Computed values

VASP (PBE, rigid bands) run on CN|Si4|Br at +2% strain with 23.6×10¹² electrons per cm² finished: V_gate = -1.46 V, capacitive equivalent oxide thickness (CET) = 1.80 nm
r2SCAN meta-GGA run on H|Si5|Cl at −0.2% strain with 18×10¹² holes per cm² finished: V_gate = -1.69 V, capacitive equivalent oxide thickness (CET) = 1.81 nm
r2SCAN meta-GGA run on H/Si₂/methyl film carrying 1.65×10¹³ holes/cm² under 3% compression finished: V_gate = -1.35 V, capacitive equivalent oxide thickness (CET) = 1.71 nm
VASP (PBE, rigid bands) run on CH3|Si1Ge1|H at −1.5% strain with 18×10¹² electrons per cm² finished: V_gate = 3.52 V, capacitive equivalent oxide thickness (CET) = 1.63 nm
Our DFT code (LDA, charged gate) run on H|Si1Ge1|F at +1% strain with 16.5×10¹² holes per cm² finished: V_gate = -1.40 V, capacitive equivalent oxide thickness (CET) = 1.75 nm
Quantum ESPRESSO (PBE, charged gate) run on H/Si₄/Cl (ε = +1%, p2D = 1.65×10¹³ cm⁻²) finished: V_gate = -1.50 V, capacitive equivalent oxide thickness (CET) = 1.78 nm